C_i in an m-HfO2(010) stack between TiN(001) electrodes with 3.7 O/nm² in excess, in the electrode's outer plane at interface 1, 9.4×10¹³ per cm² | LAK (remark: one site in one model) | net atomic charge of C from Bader analysis -0.71 e
GaSb(110) clean surface, neutral C atom on Sb's site, 1.58 nm² cell | r²SCAN+rVV10 | QTAIM charge of the C atom in the top atomic layer -1.24 e | Bader partial charge on carbon in the 2nd atomic layer -1.42 e | QTAIM charge of the C atom in the third atomic layer -1.38 e | Bader charge of C in layer 4 -1.39 e | Bader charge of the C atom in the sixth atomic layer -1.38 e
luzonite Ga0.75Al0.25As, C_i center, an ordered alloy | r2SCAN | Bader charge of the C atom in charge state +1 -1.44 e | Bader charge of the C atom in charge state 0 -1.48 e | Bader charge of the C atom in charge state -1 -1.49 e